First-principles data

- OH-terminated amorphous HfO2 (6.7 OH nm⁻²), surface Hf atom (bonded to 5 O, and to O of the adsorbate; 2.9 Å below the adsorbate-free surface's top heavy atom) beside intact adsorbed Ti(OMe)4, adsorbate coverage of 0.84 per nm²: r2SCAN ΔSCF on r2SCAN+rVV10 geometries (remark: its lab check passed, but had no case like this; one small patch, and a learned potential made the glass; its calibration, in a metal, may not carry over; a bond of the surface opens; less sure for a transition metal in a compound) EB(Hf 4f7/2) (adsorbate-free surface E_vac = 0, calibrated to one experimental line) 20.82 eV
- clean Ge(100)-p(2×2) with buckled dimers, Hf atom (bonded to 3 N and 5 C, and to Ge of the surface) of intact adsorbed HfCp(NMe2)3, adsorbate coverage of 0.78 per nm²: HSE06 ΔSCF on r2SCAN+rVV10 geometries (remark: its lab check passed, but had no case like this; partly dissociated, with a bond stretched by over 18%; its calibration, in a metal, may not carry over; less sure, as electrons probably drifted into a level that the hole pulls down; less sure for a transition metal in a compound) EB(Hf 4f7/2) (adsorbate-free surface E_vac = 0, calibrated to one experimental line) 21.23 eV